Simulation summary

* RbC₂N₂Br [C2/m], in the unit cell of KC₂N₂Br: PBEsol lowest optical phonon frequency at Γ (imaginary shown as negative) -44.77 1/cm
* Pt₅Sn [C2/m]: r2SCAN lowest optical phonon frequency at Γ (imaginary shown as negative) 60.35 1/cm
* BaTeI [Immm]: PBEsol+D3(BJ) lowest optical phonon frequency at Γ (imaginary shown as negative) 22.85 1/cm
* CoAg7 [I4/mmm], on the lattice of CoPd7: PBEsol lowest optical phonon frequency at Γ (imaginary shown as negative) 109.6 1/cm
* Y₄Si₃Ge [Cm]: HSE06 lowest optical phonon frequency at Γ (imaginary shown as negative) 112.9 1/cm
* Al₅P₃Sb₂ [R3m]: PET-OMAD-S (machine-learned potential) lowest optical phonon frequency at Γ (imaginary shown as negative) 41.28 1/cm
* Zn₃CdS₄ [P4̄3m]: r²SCAN+D3(BJ)-ATM lowest optical phonon frequency at Γ (imaginary shown as negative) 70.53 1/cm, ⟨ε∞⟩ 5.469, orientationally averaged refractive index in the long-wavelength limit 2.339, optical anisotropy Δn (ne − no) 0.000
* Cd₂SrS₃ [Immm]: r2SCAN lowest optical phonon frequency at Γ (imaginary shown as negative) -36.98 1/cm
* MgV2O6 [C2/m]: PBEsol lowest optical phonon frequency at Γ (imaginary shown as negative) 90.34 1/cm, average lattice thermal conductivity at 300 K 2.925 W m-1 K-1, average lattice thermal conductivity of the isotopically pure crystal at 300 K 2.931 W m-1 K-1
* LiSO₃F [C2/m], -1.5% equibiaxial strain in (001): CHGNet 0.3.0+D3(BJ) (machine-learned potential) lowest optical phonon frequency at Γ (imaginary shown as negative) 54.85 1/cm
* TaO [R-3m]: r2SCAN lowest optical phonon frequency at Γ (imaginary shown as negative) 186.0 1/cm
* TiNi₂Sn [Fm3̄m]: r2SCAN lowest optical phonon frequency at Γ (imaginary shown as negative) 113.6 1/cm
* Rb₃TeF [Pm3̄m]: r2SCAN lowest optical phonon frequency at Γ (imaginary shown as negative) 49.38 1/cm, average lattice thermal conductivity at 300 K 0.627 W m-1 K-1, average lattice thermal conductivity of the isotopically pure crystal at 300 K 0.629 W m-1 K-1
* HfZr₂ [P6/mmm]: r2SCAN lowest optical phonon frequency at Γ (imaginary shown as negative) 105.9 1/cm
* InAl₃PSb₃ [Pmm2]: HSE06 lowest optical phonon frequency at Γ (imaginary shown as negative) 45.81 1/cm
* In₂GaAlAs₄ [R3m]: r2SCAN lowest optical phonon frequency at Γ (imaginary shown as negative) 39.72 1/cm